According to PBEsol, the Au-Ag-In-Pb compound AuAg7InPb (Pm) has a mean distance between the lead site and the 12 closest atoms of 3.057 Å.